Simulation summary

r2SCAN+U run on calcium manganese iron oxide CaMnFe4O8 [No. 216] finished: gain of the lowest order found, collinear or not, over the try's own = 0.0 meV per magnetic atom, gain of a non-collinear order with the crystal held = 0.0 meV per magnetic atom, gain of a non-collinear order over the lowest collinear one = 0.0 meV per magnetic atom, gain of a non-coplanar order over the lowest flat or collinear one = 0.0 meV per magnetic atom, lead of the lowest order, collinear or not, over parallel spins = 80 meV per magnetic atom, magnetisation with spins free to turn = 1.07 T
r2SCAN+U run on YCu3AlTc3O12 [No. 148] finished: gain of the lowest order found, collinear or not, over the try's own = 13.3 meV per magnetic atom, gain of a non-collinear order with the crystal held = 10.1 meV per magnetic atom, angle between the nearest spins that lie on no one line = 128 °, gain of a non-collinear order over the lowest collinear one = 13.3 meV per magnetic atom, gain of a non-coplanar order over the lowest flat or collinear one = 0.0 meV per magnetic atom, magnetisation with spins free to turn = 0.14 T
r2SCAN+U run on Fe2Mo2O9 [Cmc21] finished: gain of the lowest order found, collinear or not, over the try's own = 13.8 meV per magnetic atom, gain of a non-collinear order with the crystal held = 10.6 meV per magnetic atom, angle between the nearest spins that lie on no one line = 125 °, gain of a non-collinear order over the lowest collinear one = 13.8 meV per magnetic atom, gain of a non-coplanar order over the lowest flat or collinear one = 0.0 meV per magnetic atom, lead of the lowest order, collinear or not, over parallel spins = 183 meV per magnetic atom
r²SCAN run on Ca5Fe6O14 [Cm] finished: gain of the lowest order found, collinear or not, over the try's own = 11.6 meV per magnetic atom, gain of a non-collinear order with the crystal held = 12.1 meV per magnetic atom, angle between the nearest spins that lie on no one line = 127 °, gain of a non-collinear order over the lowest collinear one = 10.3 meV per magnetic atom, gain of a non-coplanar order over the lowest flat or collinear one = 0.0 meV per magnetic atom, lead of the lowest order, collinear or not, over parallel spins = 240 meV per magnetic atom
r2SCAN+U run on CsFeO2 [P21] finished: gain of the lowest order found, collinear or not, over the try's own = 18.1 meV per magnetic atom, gain of a non-collinear order with the crystal held = 15.5 meV per magnetic atom, angle between the nearest spins that lie on no one line = 134 °, gain of a non-collinear order over the lowest collinear one = 18.1 meV per magnetic atom, gain of a non-coplanar order over the lowest flat or collinear one = 0.0 meV per magnetic atom, lead of the lowest order, collinear or not, over parallel spins = 325 meV per magnetic atom
r2SCAN+U+rVV10 run on Fe7O7(OH)5 [No. 8] finished: gain of the lowest order found, collinear or not, over the try's own = 4.9 meV per magnetic atom, gain of a non-collinear order with the crystal held = 3.0 meV per magnetic atom, gain of a non-collinear order over the lowest collinear one = 4.3 meV per magnetic atom, lead of the lowest order, collinear or not, over parallel spins = 132 meV per magnetic atom
r2SCAN+rVV10 run on MnC6S [No. 38] finished: gain of the lowest order found, collinear or not, over the try's own = 6.6 meV per magnetic atom, gain of a non-collinear order with the crystal held = 3.5 meV per magnetic atom, angle between the nearest spins that lie on no one line = 120 °, gain of a non-collinear order over the lowest collinear one = 6.6 meV per magnetic atom, gain of a non-coplanar order over the lowest flat or collinear one = 0.0 meV per magnetic atom, lead of the lowest order, collinear or not, over parallel spins = 73 meV per magnetic atom
r²SCAN run on strontium aluminum ruthenium oxide Sr2AlRuO6 [No. 225] finished: gain of the lowest order found, collinear or not, over the try's own = 4.2 meV per magnetic atom, gain of a non-collinear order with the crystal held = 0.0 meV per magnetic atom, gain of a non-collinear order over the lowest collinear one = 0.0 meV per magnetic atom, gain of a non-coplanar order over the lowest flat or collinear one = 0.0 meV per magnetic atom, lead of the lowest order, collinear or not, over parallel spins = 86 meV per magnetic atom, magnetisation with spins free to turn = 0.00 T